First-principles data

aluminum nitride, at 6 GPa
functional: PBE
ΔV/V<sub>0</sub>: -2.893 %

PbSrTi<sub>2</sub>O<sub>6</sub> in P4/mmm, No. 123, at 10 GPa
functional: r2SCAN
ΔV/V<sub>0</sub>: -4.629 %